Computed values

thermal ALD recipe for CoSi2 that doses Co(Me-amd)2 and then SiH2I2 onto the Si-terminated CoSi2(111) substrate, doses: 10 Pa for 2 s then 100 Pa for 10 s, with 5 s purges, Me-amd: N,N'-dimethylacetamidinate
functional: a mean-field microkinetic model on optB88-vdW//rev-vdW-DF2 (worse than guessing on published processes)
remark: this model missed its lab check; growth from the precursor alone may be false; the precursor already loosens a ligand as it lands; the model has no sink for the precursor's carbon, so any that stays limits growth; no growth of CoSi2, with solid C favoured; that may be false, as this functional puts deposition too far uphill; not yet steady
net Co gain per ALD cycle at a substrate temperature of 200 °C: 0.051 atoms/nm²
net Si gain per ALD cycle at a substrate temperature of 200 °C: 0.046 atoms/nm²